formula; space group; case; theory; result
HfSn2S5Se; Cm; -; PET-OMat-S+D3(BJ) (machine-learned potential); lowest optical phonon at the zone centre (negative if imaginary) 42.62 cm⁻¹
trigonal CdMg2Cl6; P-31m, trigonal; -; PBE+D3(BJ); bulk modulus 21 GPa
hexagonal ordered W0.25Mo0.75Te2; P-6m2, hexagonal; neutral Te vacancy defect (VTe) (site 4 of 4), 36-atom simulation cell; rev-vdW-DF2; "calculated widest gap near the Fermi level 0.285 eV; calculated gap between filled and empty levels 0.285 eV"
trigonal CuScS2(11-20); P3m1, trigonal; thickness t = 5.6 Å; GGA-PBEsol; surface energy 0.80 J/m²